Calculated properties

Si(100)-(2×1), with one Cl on each dimer atom, etch step (*Ge)2SiCl2 → the surface without it + SiCl2(g) (SiCl2 leaving; once the site has reacted with 1 Cl2; Ge in place of three of the site's Si neighbours), 1.18 nm² cell; r2SCAN+rVV10 (remark: includes the strain of a crowded layer; the saddle may be that of another motion); zero-point correction to the activation barrier: -0.06 eV
O vacancy in the vicinity of the a-InGa$_{3}$Zn$_{2}$O$_{8}$/a-HfO$_{2}$ interface, mixed Ga/Hf/Zn coordination (1/1/1), 0.7 Å inside a-InGa$_{3}$Zn$_{2}$O$_{8}$ from interface 2; r²SCAN (remark: one site in one model; one charge is only metastable; the glass itself may hold the carrier; the same calculation in HSE06 missed its lab check); transition level above valence band of amorphous InGa3Zn2O8 (+1/0): 1.77 eV
As-doped Si$_{3}$Ge (P-4m2, 3.12% of Ge sites substituted, 3.8×10²⁰ cm⁻³), periodically doped ordered alloy, neutral impurities, r2SCAN cell parameters from before doping; r²SCAN (remark: not checked against measurements; rough, as the carriers share unlike valleys); mean linear lattice strain if the cell were freed: -0.030 %; lattice strain along c if the cell were freed: 0.057 %; lattice strain perpendicular to c if the cell were freed: -0.073 %; linear lattice strain per dopant density: -0.80 Å³; computed change in the band gap from the dopants' lattice strain alone: -0.009 eV
amorphous InGaZnO$_{4}$ quenched at 270 K/ps, 16 non-hydroxyl O atoms (those within 4 Å of the defect) at an O vacancy holding two H (charge +2; as one H on metal and a hydroxyl; the missing O was bonded to 2 In, 1 Ga and 1 Zn; nearest metals Ga at 1.7 Å, Zn at 2.2 Å, In at 2.3 Å, In at 2.3 Å and In at 3.7 Å); r²SCAN (remark: not checked against measurements; a learned potential made the glass; without the cell's charged background, about 0.2 eV higher per unit of positive charge); mean initial-state O 1s binding-energy shift (relative to the same atoms without the defect): 0.29 eV
one Cr atom on free-standing graphene with a single C vacancy, at 6% biaxial tension, where it lands; r2SCAN+rVV10; Bader charge of Cr: 1.26 e; Hirshfeld moment of Cr: 2.57 μB; net spin moment: 2 μB; shortest Cr-C distance: 1.89 Å
cubic O$_{3}$Sc$_{2}$ [Ia$\bar{3}$], P in an interstitial position; r²SCAN; Bader charge of the P atom (defect charge +5): 3.89 e; Bader charge of the P atom (defect charge +3): 2.31 e; Bader charge of the P atom (defect charge +1): 0.95 e; Bader charge of the P atom (defect charge -1): -0.27 e
fully strained (unrelaxed in-plane) epitaxial Zn layer on Al(110), 3-ML overlayer; r2SCAN+rVV10 (remark: two layers have merged into one denser, buckled layer); work function: 4.31 eV; shortest distance from the first layer to substrate Al: 2.65 Å; magnitude of the top layer's Hirshfeld spin moment per atom: 0.00 μB
Ga$_{2}$LiPt [Fm$\bar{3}$m], crystal structure from r2SCAN; r2SCAN + SOC + Boltzmann transport with a constant mean free path (remark: not checked against measurements); transverse orbital magnetoresistance Δρ/ρ (averaged over three axes, with field times mean free path at 100 T nm): 0.59 %; transverse orbital magnetoresistance Δρ/ρ (averaged over three axes, with field times mean free path at 1000 T nm): 21 %; longitudinal orbital magnetoresistance Δρ/ρ (averaged over three axes, with field times mean free path at 100 T nm): 0.52 %; longitudinal orbital magnetoresistance Δρ/ρ (averaged over three axes, with field times mean free path at 1000 T nm): 18 %
near-interface Ge dangling bond with three Ge back-bonds at GeO$_{2}$/Ge(001) in model 2, in the germanium, 2.3 Å away from interface 1; HSE06 (remark: one site in one model; one charge is only metastable; this method failed its lab check on Si and SiC); vertical level above valence band of Ge (charge 0 to -1): 0.53 eV; relaxation energy after the vertical transition (charge 0 to -1): 0.54 eV; mass-weighted displacement ΔQ between the charge states (0/-1): 5.7 amu^½ Å
monoclinic ZrO$_{2}$($\bar{1}$11) ALD starting surface with 4.5 bridging hydroxyls (OH) per nm², reaction O-H* + O-Hf(NMe2)3* → (O)2Hf(NMe2)2* + HNMe2 (later ligand exchange; following O-H* + Hf(NMe2)4 → O-Hf(NMe2)3* + HNMe2; the grafted Hf is bonded to two O of the surface), periodic surface cell, 1.33 nm²; r2SCAN+rVV10 (remark: may be largely strain); length of the new Hf-O bond in the product: 1.97 Å
amorphous SiO$_{2}$ with a surface OH density of 4.1 nm⁻², etch step (*O)SiF3 + HBr(g) → *OH + SiBrF3(g) (HBr breaking the last Si-O back bond; once the site has reacted with 2 HF), at the silicon atom originally bound to fluorine at 1.56, 1.57 and 1.57 Å and to oxygen at 1.60 Å, with the 1.60 Å bond being cleaved, 1.45 nm² slab model; HSE06-D3(BJ)//r2SCAN+rVV10 with a CCSD(T) cluster correction (remark: r2SCAN+rVV10 missed its lab check on barriers; a lower path may exist; one patch of a glass that a learned potential made; one site of one small amorphous model; the surface is metastable, as it has a lower form); activation barrier (from the adsorbed state): 1.46 eV; transition-state energy (relative to the separated reactants): 1.07 eV; reverse barrier (from the adsorbed products): 0.83 eV
gaseous InMe3(PMe3), name: trimethyl(trimethylphosphine)indium; PBE0-D3(BJ)//ωB97X-D3(BJ) (remark: not checked against measurements; the ion is at best metastable); anion vertical detachment energy (the anion is in loosely held pieces): 1.13 eV